{"compound": "AuLiGa", "space_group": "F-43m", "system": "(110) surface, 6.4 Å film", "method": "RPBE+D3", "remark": "doubtful", "density of states within about 0.2 eV of the Fermi energy [states/eV per atom]": 0.360}
{"compound": "AlCo₂Ti", "space_group": "P4/mmm", "system": "(110)-oriented surface, film thickness 8.3 Å", "method": "DFT-LDA", "density of states within about 0.2 eV of the Fermi energy [states/eV per atom]": 0.465}
{"compound": "Ta₂PdS₃Se₃", "space_group": "Cm", "system": "two-dimensional structure, 1-layer-thick film", "method": "DFT-LDA", "density of states within about 0.2 eV of the Fermi energy [states/eV per atom]": 0.149}
{"compound": "NiPt₂", "space_group": "P3̄m1", "system": "(0001)-oriented surface, film thickness 6.5 Å", "method": "DFT-LDA", "density of states within about 0.2 eV of the Fermi energy [states/eV per atom]": 1.628, "spin polarisation of the electronic states near the Fermi level [%]": -70.16, "largest local spin magnetic moment μ_spin [Bohr magnetons]": 0.966}
{"compound": "HfNb2CN2", "space_group": "Immm", "system": "(001) surface, 14.1 Å film", "method": "GGA-PBE", "density of states within about 0.2 eV of the Fermi energy [states/eV per atom]": 0.371}
{"compound": "ZrTiGe2Si2", "space_group": "C2", "system": "(100) surface, 8.8 Å film", "method": "GGA-PBE", "density of states within about 0.2 eV of the Fermi energy [states/eV per atom]": 0.514}
{"compound": "Al₅Ni₂", "space_group": "C2/m", "method": "r²SCAN+rVV10", "density of states within about 0.2 eV of the Fermi energy [states/eV per atom]": 0.328}
{"compound": "Al₅Ga", "space_group": "C2/m", "system": "(100)-oriented surface, film thickness 6.0 Å", "method": "r²SCAN", "remark": "doubtful: the k-mesh, or the interpolation on it, may be too coarse", "density of states within about 0.2 eV of the Fermi energy [states/eV per atom]": 0.406}
{"compound": "Fe2Ni", "space_group": "Immm", "system": "(010) surface, 8.4 Å film", "method": "r²SCAN", "density of states within about 0.2 eV of the Fermi energy [states/eV per atom]": 0.759, "spin polarisation of the electronic states near the Fermi level [%]": -64.56, "largest local spin magnetic moment μ_spin [Bohr magnetons]": 3.057}
{"compound": "B2 NiBe", "system": "(110)-oriented surface, film thickness 3.7 Å", "method": "GGA-PBEsol", "density of states within about 0.2 eV of the Fermi energy [states/eV per atom]": 0.394}
{"compound": "B2 TiRu", "space_group": "Pm3̄m", "method": "GGA-PBE", "density of states within about 0.2 eV of the Fermi energy [states/eV per atom]": 0.265, "avg. Fermi velocity vF [10⁵ m/s]": 6.728}
{"compound": "NbHfSe2Te2", "space_group": "P2/m", "system": "sheet, 2 layers", "method": "r²SCAN+rVV10", "density of states within about 0.2 eV of the Fermi energy [states/eV per atom]": 0.521}